DFT results

KLiTe (P4/nmm); r2SCAN+rVV10; compression modulus: 22 GPa
LiAlS2 (I-42d, tetragonal); HSEsol; average volume per atom: 19 Å³/atom
P2-type NaCoO2; r2SCAN meta-GGA; formation energy: -1.6 eV per atom
Ni2B (I4/mcm, tetragonal), no spin; r2SCAN meta-GGA; density: 8.32 g/cm^3; energy of cohesion: 5.45 eV per atom; electronic density of states at the Fermi level N(EF): 0.57 per eV per atom; vs lab value: Ni2B (CuAl2 type, I4/mcm): density = 7.9 g/cm³
NiMnO2 (Fd-3m, cubic); r2SCAN+U; maximum local moment m_max: 4.20 Bohr magnetons; volume magnetization μ0M: 0.00 T; magnetic energy difference ΔE = E_other − EFM (lowest-energy other order): -94 meV per magnetic atom
Ba3In2W2O12 (P-4m2, tetragonal); r2SCAN meta-GGA; calculated Eg: 3.5 eV
Ca2LaSbO6 (P2_1/c, monoclinic); r2SCAN meta-GGA; density: 5.18 g/cm^3; E_hull (compound itself excluded from the hull): 64 meV per atom; energy of cohesion: 5.62 eV per atom
TmCd3 (Cmcm, orthorhombic); r2SCAN meta-GGA; formation energy: -0.3 eV per atom
Mn4Co4N (I4/mmm, tetragonal); r2SCAN meta-GGA; density: 7.73 g/cm^3; energy of cohesion: 4.23 eV per atom; electronic density of states at the Fermi level N(EF): 0.54 per eV per atom
LuYCl6 (Amm2, orthorhombic); r2SCAN0; formation energy: -2.6 eV per atom
Ag3MnV2O8 (P-1, triclinic); r2SCAN+U; maximum local moment m_max: 3.28 Bohr magnetons; volume magnetization μ0M: 0.00 T; magnetic energy difference ΔE = E_other − EFM (lowest-energy other order): -1 meV per magnetic atom
Y2HgF7 (C2/m); GGA-PBE; density: 6.02 g/cm^3; E_hull (compound itself excluded from the hull): 49 meV per atom; energy of cohesion: 5.15 eV per atom
KInSnS4 (P2_1/m, monoclinic); GGA-PBE; net magnetization: 0.0 μB per atom
Tb2Ir2CuBe (C2/m, monoclinic); PBEsol, harmonic; lowest Γ-point optical phonon frequency (PBEsol, negative if imaginary): 88 1/cm; PBEsol wavenumber of the highest mode at q = 0 with no LO-TO correction: 394 1/cm; minimum phonon wavenumber over wave vectors that double the unit cell (DFT-PBEsol, negative when imaginary): 48 1/cm; most negative imaginary-mode wavenumber calculated with the PBEsol functional (0 if none): 0 1/cm; maximum phonon frequency (PBEsol): 417 1/cm; average phonon wavenumber in GGA-PBEsol: 162 1/cm
TaGeAs (P4/nmm, tetragonal); r2SCAN meta-GGA; net magnetization: 0.0 μB per atom
SrP2N4 (P6_322, hexagonal); HSE06 hybrid DFT; calculated smallest direct band-gap energy Eg,dir: 4.43 eV